At the r2SCAN+U level, ScIn2VO6 (space group R3) shows an average spin moment per V atom including induced moments of 2 Bohr magnetons. According to r²SCAN, LaRu3Ga2 (space group P6/mmm, hexagonal) has an average spin moment per Ru atom including induced moments of 0.78 Bohr magnetons. According to r²SCAN, PrFe2Si2 (space group I4/mmm, tetragonal) has an average spin moment per Fe atom including induced moments of 2.55 Bohr magnetons. At the r2SCAN+U level, NaCr2Cl6 (space group C2/m, monoclinic) shows an average spin moment per Cr atom including induced moments of 3.5 Bohr magnetons.